| compound | space group | method | result |
|---|---|---|---|
| orthorhombic B1 F1 N2 Sr2 | Pnma | r²SCAN | effective mass of holes in the b direction 0.94 mₑ; m*$_h$,a 1.4 mₑ; hole eff. mass (c direction) 2.9 mₑ |
| trigonal cadmium aluminum neptunium oxide (CdAlNpO$_6$) | P$\bar{3}$1c | r²SCAN | effective hole mass parallel to the ab plane 1.3 mₑ; hole eff. mass (c direction) 3.1 mₑ |
| trigonal B2 Ba1 Be2 Ca1 F2 O6 | P$\bar{3}$c1 | r²SCAN | effective hole mass parallel to the ab plane 2.5 mₑ; hole eff. mass (c direction) 38 mₑ |
| monoclinic C$_9$H$_6$BrClS | P2$_1$/c | r²SCAN+rVV10 | hole eff. mass (c direction) 2.5 mₑ; m$_h$* normal to the bc plane 7.9 mₑ; effective mass of holes in the b direction 14 mₑ |
| triclinic chromium vanadium oxide (CrVO$_3$) | P1 | r²SCAN+U | m* of holes at 3° from the a-axis 5.8 mₑ; hole band mass in a direction inclined at 9° to [001] 45 mₑ |
| monoclinic Li4 Mn1 O6 Si1 | C2 | r²SCAN+U | effective mass of holes in the b direction 4.8 mₑ; hole effective mass at 9° from [101] 4.9 mₑ; hole effective mass at 11° from [10$\bar{1}$] 18 mₑ |
| orthorhombic Br4 I2 Rb2 Ta1 | Fmmm | r²SCAN+rVV10 | hole eff. mass (c direction) 7.6 mₑ; effective mass of holes in the b direction 8.2 mₑ |
| monoclinic iron rhenium fluoride (FeReF$_6$) | C2/m | r²SCAN+U | effective mass of holes in the b direction 5.9 mₑ; hole band mass in a direction inclined at 8° to [001] 6.4 mₑ; valence-band hole effective mass at an angle of 8° to the reciprocal axis a* 13 mₑ |
| Ga2Se5 | I4/m | r²SCAN+rVV10 | effective hole mass parallel to the ab plane 0.52 mₑ; hole eff. mass (c direction) 2.9 mₑ |
| monoclinic rubidium potassium telluride (RbKTe$_5$) | Cm | r²SCAN+rVV10 | effective mass of holes in the b direction 0.19 mₑ; hole band mass in a direction inclined at 11° to [001] 0.47 mₑ; valence-band hole effective mass at an angle of 11° to the reciprocal axis a* 0.82 mₑ |
| monoclinic LaTaO$_4$ | - | r²SCAN | hole eff. mass (20° from ab-plane normal) 3.0 mₑ; effective mass of holes in the b direction 3.4 mₑ; m* of holes at 20° from the a-axis 4.4 mₑ |
| rhombohedral strontium tin arsenide (Sr$_{14}$Sn$_3$As$_{12}$) | R3 | r²SCAN+rVV10 | effective hole mass parallel to the ab plane 6.1 mₑ; hole eff. mass (c direction) 1.6 mₑ |